First-principles data

## K3TiNb2O9 (P-3m1), neutral O interstitial, 30-atom cell, from the pure elements
MACE-MPA-0 (machine-learned potential) results
E$_f$: 0.90 eV